[rVV10] monoclinic ScSeF [C2/m] (remark: doubtful): electron effective mass = 1.06 m_0
[r2SCAN+D3(BJ)] 1T-palladium diselenide, P = 1 GPa: lattice constant a = 3.739 angstrom, lattice constant c = 4.809 angstrom, crystal density = 7.540 g/cc, mean NN distance = 2.517 angstrom, distance from palladium to the closest atom in its first coordination shell = 2.517 angstrom, distance from Pd to its farthest first-shell neighbor = 2.517 angstrom; vs experimental value: PdSe2 (distorted pyrite-type orthorhombic, Pbca) at ambient pressure: density = 6.77 g/cm³
[r²SCAN] tetragonal ScNb2Si [P4/mmm]: enthalpy of formation = -0.3 eV/atom
[GGA-PBEsol] orthorhombic Cu2ZnSiSe2Te2 [Fmm2]: V/N = 23 Å3/atom
[DFT-LDA] Li2RuIn [F-43m]: V/N = 15 Å3/atom
[rVV10] monoclinic LuSbI6 [C2], -1% equibiaxial strain in (001): V/N = 41 Å3/atom
[MACE-MPA-0 (machine-learned potential)] rhombohedral MgCdSe2 [R3m] (remark: without LO-TO splitting): highest-frequency Γ mode without LO–TO splitting = 266 cm⁻¹
[GGA-PBEsol] cubic Cs2PoCl6 [Fm-3m]: electron effective mass = 0.63 m_0